Computed values

A tungsten-on-titanium substitution (site 1 of 2) in MoTi<sub>4</sub>C<sub>5</sub> in R-3m (1 in 16) was studied in OFR2, where its average DOS within approximately ±0.4 eV of the Fermi level equals 0.298 states/eV per atom. Within rMS-RPBEl, CuPt<sub>7</sub> in Fm-3m is found to have an average DOS within approximately ±0.4 eV of the Fermi level of 1.170 states/eV per atom. Within DFT-r2SCAN, Hf<sub>4</sub>CN<sub>3</sub>(10-10) in P-3m1 (8.2 Å film) is found to have an average DOS within approximately ±0.2 eV of the Fermi level of 0.375 states/eV per atom. Within SCAN+rVV10, BaScCuSe3 in P21/m (remark: doubtful: it includes the strain energy of another functional's geometry) is found to have a formation energy per atom of -1.7 eV/atom. Within DFT (LDA), a germanium-on-silicon substitution in Al<sub>3</sub>MnSc<sub>3</sub>Si<sub>2</sub> in P31m (1 in 6) (remark: not the ground state; doubtful: it includes the strain energy of another functional's geometry) is found to have a ΔE<sub>sub</sub> of -0.1 eV. Within DFT-r2SCAN, the (001) surface of Ba4In2O in I41/amd (15.2 Å film) is found to have an average DOS within approximately ±0.2 eV of the Fermi level of 1.064 states/eV per atom. The (010) surface of BaAsF in C2/m (6.7 Å film) was studied in rev-vdW-DF2, where its valence band maximum below the vacuum level equals 2.8 eV. The (0001) surface of Pt7Pd2 in P-31m (13.5 Å film) was studied in DFT-PBEsol, where its theoretical bandgap equals 0.0 eV. Within MACE-MPA-0 (machine-learned potential), TaZr<sub>2</sub>Hf<sub>3</sub>N<sub>6</sub> in P3m1 is found to have an incompressibility of 264 GPa. Within DFT (LDA), MoNiSrBaO<sub>6</sub> in F-43m (remark: doubtful) is found to have a m<sub>e</sub>* of 0.55 m0. Within HISS, ZrCu<sub>2</sub>S<sub>3</sub>(001) in C2/m (12.8 Å film) is found to have a valence band maximum below the vacuum level of 5.6 eV. Zn<sub>5</sub>Rh<sub>6</sub>B in Immm was studied in DFT-PBEsol (remark: without LO-TO splitting), where its ω<sub>max</sub>(Γ) equals 318 cm⁻¹. Pd<sub>2</sub>ZrSr in P4/mmm was studied in mBEEF (remark: doubtful: it includes the strain energy of another functional's geometry), where its formation energy per atom equals -0.7 eV/atom. Within DFT-r2SCAN, a neutral Pd vacancy in Mg2PdBi in P4/mmm (32-atom cell) is found to have an average outward breathing displacement of the defect's nearest neighbours of -0.011 Å and a displacement d<sub>max</sub> of the most displaced host atom of 0.233 Å. Within DFT-PBEsol, Mg<sub>3</sub>SSe<sub>2</sub>(010) in Cc (6.2 Å film) is found to have an E<sub>vac</sub> − E<sub>CBM</sub> of 3.2 eV. FeZr<sub>3</sub>Hf<sub>3</sub>Se<sub>2</sub> in P31m was studied in DFT-HSE06 (remark: doubtful: it includes the strain energy of another functional's geometry), where its formation energy per atom equals -0.5 eV/atom.